Simulation summary

HSE06-D3(BJ)//r2SCAN+rVV10 run on amorphous HfO2 with 6.7 OH/nm², reaction O-H* + HfCpCl3 → O-HfCl3* + CpH (HfCpCl3 = trichloro(cyclopentadienyl)hafnium) at a full inhibitor layer of acetylacetone (enol) (bound by Hacac + OH* → C5H7O2* + H2O; 3.3 per nm²), 1.19 nm² surface unit cell (remark: not checked against measurements; a surface atom is drawn up, over an unknown barrier; one patch of a glass that a learned potential made) finished: ΔE_rxn (separated reactants → adsorbed products) = 0.39 eV, net reaction energy with reactants and products at infinite separation = 0.87 eV